DFT results

r²SCAN predicts that Tb2NiAl6 (#139) (remark: 4f moments left out; the magnetic order is undecided) has a highest magnetic moment on any atom of 0.08 μ_B, a magnetization of 0.04 T, an absolute spin polarisation at the Fermi level of 0.0 % and a magnetic energy difference ΔE = E_other − EFM (lowest-energy other order) of 4 meV per magnetic atom. r²SCAN predicts that KLa(CO3)2 (I-42d) has an average volume per atom of 17 Å3/atom. r²SCAN gives TiTa2Co4RuB2 (#127) a formation energy from the elements of -0.4 eV/atom. r2SCAN+rVV10 predicts that Cs2KAlAs2 (#49) has a formation energy from the elements of -0.7 eV/atom. r²SCAN gives TlICl4 (#2) a formation energy from the elements of -0.6 eV/atom. HSE06 gives LiOH·2H2O (Fdd2) a calculated minimum direct band gap of 6.63 eV. PBEsol+DMFT at 600 K with a fixed double counting predicts that Ti2CrC3 (#164) (double counting: fixed, kelvin: 600) has a magnetic-ion contribution to the states at the poorer edge of the DMFT gap (0 if there is no gap or a wide band sets it) of 0.0 %. PBE gives LaTaO3(TeO3) (P21/m) an average volume per atom of 18 Å3/atom.